formula & system & theory & remark & net Bader charge of the reacting Mn atom at the saddle point [e] & net Bader charge of the reacting N atom at the saddle point [e] & net Bader charge of the reacting H atom at the saddle point [e] \\
\hline
α-cristobalite SiO2(101) with 4.9 single silanols per nm² & reaction O-Mn(C5H5)* + N2H4 → O-Mn(NHNH2)* + CpH (co-reactant's ligand exchange; following O-H* + MnCp2 → O-Mn(C5H5)* + CpH; the grafted Mn is bonded to one O and one OH of the surface), 1.63 nm² cell & r2SCAN+rVV10 & the reference surface isn't in its lowest form & 1.45 & -0.84 & 0.30 \\